{"formula": "Sn5Si6Ge", "sg": "P1", "xc": "GGA-PBEsol", "remark": "doubtful: the cell and its end members may not have kept one structure", "enthalpy of mixing ΔH_mix from the P21 end members SiGe and SnSi [meV atom⁻¹]": 7.132}